DFT results

At the SCAN+rVV10 level, a (11-20)-oriented rhombohedral RuTlF6 surface in R-3m, #166 (11.6-Å-thick slab) shows an electron affinity χ of 6.8 eV.
At the r2SCAN+SOC level, a (001)-oriented monoclinic PdNi2Sn4 surface in C2/m, #12 (10.1-Å-thick slab) shows a calculated bandgap energy of 0.0 eV.
At the PET-MAD-S 1.6 (machine-learned potential) level, monoclinic Cs7KCd4Pb4 in Cm, #8 (middle dopant pair) shows a defect–defect interaction energy (negative if attractive) of -0.003 eV.
According to PBEsol, BiGaTeO6 in P312 has a volume per atom of 13 Å3/atom.
At the HSE06 level, Mg2SeTe in R-3m shows a calculated min. direct gap of 2.116 eV.
At the HSE06 level, a (11-20)-oriented rhombohedral YPt2Al surface in R-3m, #166 (4.3-Å-thick slab) (remark: doubtful: it includes the strain energy of another functional's geometry) shows a surface formation energy of 1.4 J/m².
According to LDA, rhombohedral Ru5Ni in R32, #155 has a N(E) within ~0.4 eV of EF of 0.993 states/eV per atom.
At the SevenNet-0 (machine-learned potential) level, tetragonal Sc2ZrAl5 in I4/mmm, #139 (remark: without LO-TO splitting) shows a top zone-centre optical mode of 258 cm⁻¹.